| formula | space group | case | method | mean strain normal to the load axis [%] |
|---|---|---|---|---|
| Pb2ZrNbO6 | #123 | -1.5% uniaxial strain parallel to [110] | PBEsol | 0.550 |
| TaSiC2 | #186 | +4.5% uniaxial strain parallel to [1-100] | PBE | -0.934 |